DFT results

## ZnSb2 (Pna21), (301) surface
r2SCAN+rVV10 results
remark: may be polar
surface energy: 0.58 J/m²